According to r²SCAN, Ag2InAlTe4 [I-4] (remark: without LO-TO splitting) has a highest zone-center phonon of 298 cm-1. According to r²SCAN, Ta4NiCo [I422] (+1.5% uniaxial strain along [001], other dimensions held) (remark: without LO-TO splitting) has a highest zone-center phonon of 318 cm-1.